Computed values

Compound  Symmetry  System  Method  Remark  Result
a-Y₂Si₂O₇  -  one He atom, at one cell's bottleneck, in a ring of 3 Y, 3 Si and 6 O atoms, centred 1.92 Å from the nearest atom of the undisturbed glass, closest contact He to O 2.19 Å, at the transition state  r²SCAN+rVV10  a learned potential made the glass  harmonic vibrational frequency of the guest's highest mode with the glass atoms frozen 660 1/cm; 2nd highest harmonic frequency of the guest (host atoms fixed) 420 1/cm
bare θ-TaN(0001), ending in Ta  -  N atom (in C2H6N; bonded to 2 C, and to 3 Ta of the surface) of reacted SiMe2(NMe2)2 (split into C4H12NSi (on Ta) and C2H6N (on Ta)), coverage 1.12 per nm²  RPBE ΔSCF on r²SCAN+rVV10 geometries  not checked against measurements; the surface is metastable, as it has a lower form; other products may be lower  EB(N 1s) + Φ(adsorbate-free surface) − EB(N 1s, N bonded to 2 C and Si in SiMe2(NMe2)2 gas) 0.78 eV
Se-doped InSb (F-43m, 4.5×10²⁰ cm⁻³, 3.12% of Sb sites substituted)  -  periodic array of neutral dopants, at the undoped r2SCAN+rVV10 lattice, no spin-orbit coupling  HSE06 on r²SCAN geometries  not checked against measurements  height of the Fermi level above the conduction band bottom for rigid-band doping of the pure crystal to the same free-electron density 0.979 eV; rigid-band DOS at EF of the host at the same n-type carrier concentration 2.5e+21 per eV per cm³
SiO₂ α-cristobalite (101) with 4.9 Q3 silanols per nm², subsequently modified by adding 0.6 HCl per nm²  -  recoil ejection of H2O from the surface, kick along the outward normal to the group H2O as a whole, which has no covalent bonds to the surface and whose O lies 0.34 Å below the highest atom, 1.63 nm² cell at 0 K, one trajectory after a recoil of 0.7042 eV  r²SCAN molecular dynamics  may be off, as the trajectory didn't conserve energy well  kinetic energy of H₂O along the surface normal at t = 19.3 fs 0.61 eV; kinetic energy of H₂O along the surface normal at t = 40.3 fs 0.44 eV; kinetic energy of H₂O along the surface normal at t = 65.8 fs 0.30 eV; kinetic energy of H₂O along the surface normal at t = 95.8 fs 0.21 eV
β-Si₃N₄(0001) with NH₂ and NH coverages of 6.0 and 6.0 nm⁻²  -  etch step (*N)2ZrF2 + HF(g) → (*N)ZrF3 + *NH (HF breaking the Zr-N back bond; once the site has reacted with 1 HF; Zr in place of the reacting Si atom; the site also has a dative bond to *NH; the site also has a dative bond to *NH2), 1.50 nm² cell  r²SCAN+rVV10  charges from the smooth valence density  combined Bader charge of the atoms originally in the gas phase, with the products still adsorbed -0.27 e
reaction AlH(Me-amd)* → AlH* + Me-amd* on Al/Cu-terminated θ-CuAl2(101)  -  Me-amd: N,N'-dimethylacetamidinate  optB88-vdW//rev-vdW-DF2  the same calculation in rev-vdW-DF2 missed its lab check  reaction barrier measured from the adsorbed reactant 0.85 eV
amorphous Ga-Zn oxide (Ga:Zn = 1:5)  -  Zn atom (bonded to 4 O; 2.70 Å from the defect) at interstitial H (charge -1; as H on metal; nearest metals Zn at 1.5 Å, Zn at 2.0 Å, Zn at 2.7 Å, Zn at 2.8 Å and Zn at 3.0 Å)  r2SCAN  such values missed their lab check; a learned potential made the glass; usually not the lowest form at this charge  electric quadrupole interaction constant C_Q(⁶⁷Zn) 16.3 MHz; EFG asymmetry parameter η 0.34
Ge₄SSe₃  P1̄  substitutional Ga impurity at the Ge site, an ordered alloy, on the 2i site with 1 S + 2 Se neighbours at a mean 2.53 Å  r²SCAN+rVV10 with HSE06 band edges  a charge may not be stable; this method missed its lab check on levels  zero-phonon line energy E_ZPL for capture of an electron by the defect with charge 0 0.98 eV
wurtzite GaN  -  substitutional Fe impurity at the Ga site complexed with Be at an interstitial site, charge +1, spin 2, about Cs symmetry, nucleus: Be with 3 N at 1.65 to 1.77 Å, 1 Fe at 2.24 Å and 4 Ga at 2.27 to 2.61 Å, part of the defect, 2.24 Å from the atom with the most spin  HSE06  -  ⁹Be hyperfine tensor principal value of least absolute size 1.14 MHz; principal ⁹Be hyperfine coupling of middle magnitude -1.21 MHz; ⁹Be hyperfine tensor principal value of greatest absolute size 1.32 MHz
Si(110) slab with H atoms on the remaining surface sites  -  band of the Si-H stretch of SiH bonded to three Si (one mode per cell) at the reacting site after the step Cl* + H* → HCl(g) (at two top atoms that face each other across a trough (Ge-Cl and Ge-H)), 1.3 nm² cell  PBEsol  the product may have lower forms  harmonic frequency 2084 1/cm
one Zn adatom on H/Ge(100)-(2×1) with H–Ge–Ge–H dimers  -  -  transition-state theory on rev-vdW-DF2 with r²SCAN+rVV10's prefactor  the same calculation in r2SCAN+rVV10 missed its lab check on barriers; only a scale, as the barrier is under 3 kT  site-to-site jump frequency per path along the second-easiest direction at 250 °C 5.2e+11 s⁻¹; site-to-site jump frequency per path along the second-easiest direction at 400 °C 8.5e+11 s⁻¹
MoOCl₄* dissociation into MoCl₄* and O* on Si-terminated Mo₃Si(110) with 7.4 preadsorbed Cl atoms per nm²  -  1.35 nm² cell  optB88-vdW//rev-vdW-DF2  the same calculation in rev-vdW-DF2 missed its lab check on clean surfaces' barriers; the layer rearranges into a higher form than its reference, and a lower one may exist; any barrier to entering the layer is left out  apparent activation barrier, referenced to the gas-phase reactant 0.19 eV
HfO₄Si  I4₁/amd  substitutional Er impurity at the Si site  r²SCAN with HSE06 band edges  the carriers may be the host's own; a charge may not be stable; the host's gap may be too narrow; the carriers probably lie mostly on the host's atoms; this method missed its lab check; 4f levels left out  E(2+/3+) - E_VBM 0.39 eV; E_CBM - E(2+/3+) 6.86 eV
fluorinated monoclinic HfO₂(001) with 7.6 bridging F per nm²  -  recoil ejection of HfF from the surface, kick along the outward normal to the group HfF as a whole with ligands that it shared with its neighbours, which has 4 Hf-O, 1 Hf-F and 1 F-Hf bonds to the surface and whose Hf lies 1.13 Å below the highest atom, 1.06 nm² cell at 0 K, one trajectory after a recoil of 14.26 eV, the departing fragment being the kicked atoms with any ligands that hung on them, less any that have broken away  r²SCAN molecular dynamics  may be off, as the trajectory didn't conserve energy well  sum of the atomic-sphere magnetic moments of the departing fragment at 15.18 fs 0.00 μ_B; sum of the atomic-sphere magnetic moments of the departing fragment at 31.57 fs 0.00 μ_B; sum of the atomic-sphere magnetic moments of the departing fragment at 49.51 fs 0.00 μ_B; sum of the atomic-sphere magnetic moments of the departing fragment at 69.26 fs 0.00 μ_B; sum of the atomic-sphere magnetic moments of the departing fragment at 98.45 fs 0.00 μ_B; sum of the atomic-sphere magnetic moments of the departing fragment at 137.65 fs 0.00 μ_B
N/Rh(111) with 4.0 N atoms nm⁻² adsorbed on the originally clean surface  -  reaction NH3(g) → N(surface) + 3/2 H2(g), 0.75 nm² cell  RPBE//r²SCAN+rVV10  r2SCAN+rVV10 missed its lab check; its electronic state is in doubt; r2SCAN+rVV10's magnetism here may be an artefact  average reaction energy from zero to this coverage 0.86 eV
zinc-blende SeZn  -  missing Se atom, net spin 0 μB at charge +2 and 1 μB at charge +1  HSE06  one charge is never the lowest (negative U)  E(1+/2+) - E_VBM 1.89 eV; E_CBM - E(1+/2+) 0.53 eV
bixbyite In2O3  Ia-3  Au on In's site, S6-symmetric In site, neutral, 1e20 defects/cm³  HSE06 (partly with r²SCAN force constants) + T-matrix and Boltzmann transport  the same calculation in r2SCAN missed its lab check  κL at 200 K 18.2 W/mK; κL at 400 K 8.53 W/mK; κL at 600 K 5.87 W/mK
monoclinic Ga₂O₃  -  substitutional Fe impurity at the Ga site complexed with H at an interstitial site, in its lowest form at each charge  r2SCAN  the pair may not be bound; the supercell may bias an open shell's anisotropy; not checked against measurements  biaxial strain coefficient of the formation energy ((001) plane, tensile strain positive) in charge state +2, Fermi energy at the valence-band maximum -8 meV/%; strain derivative of the defect formation energy under uniaxial tension along [100], charge state +2, Fermi level at the VBM -25 meV/%
InGaZnO₄:La (R3m, 11.1% substitution on the Zn site, [La] = 1.4×10²¹ cm⁻³)  -  crystal with Ga and Zn in separate layers, periodic array of neutral dopants, at the undoped r2SCAN lattice, no spin-orbit coupling  HSE06 on r²SCAN geometries  not checked against measurements  band velocity at the Fermi surface normalized to the undoped band's (corrected for the dopant array's band folding) 1.02; unfolded-band spectral weight at kF 95 %; site-projected band weight on La (Fermi surface) 0.9 %; projected weight of the undoped band on the atom to be replaced, at the Fermi surface 0.9 %
MFM capacitor at V = 0 (film: Pca21 Hf₀.₅Zr₀.₅O₂ (001), both electrodes: Mo (110))  -  8 cation planes thick, ordered alloy, bcc Mo strained to fit the film, abrupt single-domain model, polarization counted from cubic fluorite  PBEsol on r²SCAN+rVV10 geometries  the same calculation in r2SCAN+rVV10 missed its lab check; includes any change in the interface's bonding  ΔφBn on switching P from pointing toward the electrode to pointing away from it 0.07 eV
cristobalite-like GeSe₂  I4̄2d  substitutional Nb impurity at the Ge site, in the growth that favours it most, with chemical potentials relative to the elements of -2.18 eV for Nb and -0.06 eV for Ge  r²SCAN+rVV10 with HSE06 band edges  not checked against measurements  charge-state +1 formation energy (EF at the VB maximum) 0.64 eV; charge-state 0 formation energy (EF at the VB maximum) 1.52 eV; charge-state -1 formation energy (EF at the VB maximum) 3.31 eV; charge-state -2 formation energy (EF at the VB maximum) 4.96 eV; charge-state -3 formation energy (EF at the VB maximum) 7.47 eV; defect formation energy E^f for a mid-gap Fermi level 1.52 eV
borosilicate glass with four B to 15 Si (modelled as Si30B8O72)  -  one NH3 molecule, at one cell's lowest site, centred 2.09 Å from the nearest atom of the undisturbed glass, closest contact N to B 1.65 Å, at rest  r²SCAN+rVV10  the glass is a bond-switching model  7th largest harmonic wavenumber of the guest species with the host immobilized 880 1/cm; 8th largest harmonic wavenumber of the guest species with the host immobilized 840 1/cm; 9th largest harmonic wavenumber of the guest species with the host immobilized 480 1/cm; 10th largest harmonic wavenumber of the guest species with the host immobilized 290 1/cm; 11th largest harmonic wavenumber of the guest species with the host immobilized 250 1/cm; 12th largest harmonic wavenumber of the guest species with the host immobilized 210 1/cm
gaseous CoFCl(tmeda)  -  name: chlorofluoro(tetramethylethylenediamine)cobalt  binary-encounter-Bethe (BEB) theory on G0W0 levels//ωB97X-D3(BJ)  not checked against measurements  peak electron-impact total ionization cross section (TICS) 29.3 Å²; electron energy at the ionization cross section maximum 84 eV
reaction ScCp2Cl* → ScCpCl* + (Cp)* on Al/Sc-terminated Al3Sc(111) precovered with 10.3 H per nm²  -  2.03 nm² cell  RPBE//rev-vdW-DF2  DFT didn't follow the whole path; the clean surface's value is doubtful; it binds differently on the clean surface  difference in gas-referenced transition-state energy between the covered and clean surfaces (covered − clean) 1.08 eV
Si3N4 on Si(001)  -  Si atom (bonded to 1 H at 1.43 Å and 3 N at 1.71 to 1.76 Å; bonded to the added H; 3.6 Å into the amorphous Si3N4 from the interface) at interstitial H (charge -1; 4.6 Å into the amorphous Si3N4 from the interface) in a stack  PBEsol ΔSCF on HSE06 geometries  atoms' shifts narrowly missed their lab check; one small model of the interface; the frozen core made Si's shifts 12% too large in test molecules; includes this model's interface dipole  silicon 2p core-electron binding energy relative to its average inside the Si with the defect absent 0.98 eV; initial-state part of ΔEB(Si 2p) w.r.t. the mean EB of interior sites in the Si with the defect absent -0.30 eV; Si 2p XPS shift, screening part (ref. average peak position inside defect-free silicon) 1.28 eV
gas-phase reaction Pt(CH₃)Cl(CO)₂ + HCl → PtCl₂(CO)₂ + CH₄  -  -  transition-state theory with Eckart tunneling on PBE0-D3(BJ)//ωB97X-D3(BJ)  the same calculation in ωB97M-V missed its lab check on rates  log10 of the high-pressure-limit rate constant (cm³ molecule⁻¹ s⁻¹) at 100 °C -29.6; log10 of the high-pressure-limit rate constant (cm³ molecule⁻¹ s⁻¹) at 200 °C -26.1; log10 of the high-pressure-limit rate constant (cm³ molecule⁻¹ s⁻¹) at 300 °C -23.9; log10 of the high-pressure-limit rate constant (cm³ molecule⁻¹ s⁻¹) at 400 °C -22.2
hydroxyl-covered anatase TiO₂(001) with a terminal OH density of 4.7 × 10¹⁴ cm⁻²  -  Cl atom (bonded to Al; accepting an H bond from O; one of 3 alike) of intact adsorbed AlCl3, coverage 0.78 per nm²  HSE06 ΔSCF on r²SCAN+rVV10 geometries  its lab check passed, but had no case like this; the real surface's full reconstruction is left out  Cl 2p3/2 core-level binding energy (CLBE, from the surface's pre-adsorption vacuum level, aligned to one measured peak) 204.38 eV
m-O₂Zr  -  substitutional Ni impurity at the Zr site, net spin 1 μB at charge -1 and 2 μB at charge -2  HISS  -  mass-weighted atomic displacement between the relaxed -1 and -2 charge states 2.24 amu^½ Å; maximum atomic displacement between charge states -1 and -2 0.25 Å
zinc-doped zinc blende BeO, 33.3 at.% on the cation sublattice  -  stress-free, one quasi-random Be32Zn16O48 cell  LDA  not checked against measurements  energy relative to the wurtzite-type (B4) structure -4.0 meV per formula unit
Hf on N's site in free-standing monolayer h-BN  -  -  rev-vdW-DF2  its spin or shape changed in this method; such values missed their lab check  E(1+/2+) - E_VBM -1.74 eV; Fermi-level position of the +2/+1 charge-state transition, with the vacuum level as zero -7.71 eV
NNb₂  P3̄1m  substitutional Zn impurity at the N site, the lowest of the inequivalent sites, rich limits set by the pure elements or spontaneous vacancies, ignoring other compounds  PBEsol on r²SCAN geometries  not checked against measurements  Zn impurity formation energy in the Nb-rich limit, referenced to bulk Zn 3.41 eV; Zn impurity formation energy in the N-rich limit, referenced to bulk Zn 6.63 eV
Ge (Fd-3m) with O on 1.56% of the Ge sites (6.8×10²⁰ cm⁻³)  -  periodic array of neutral dopants, at the undoped r2SCAN lattice, site symmetry mm2  r2SCAN  another form is close in energy, and other methods may prefer it  mean stress-free linear lattice strain -0.265 %; linear lattice strain per unit dopant concentration -3.88 Å³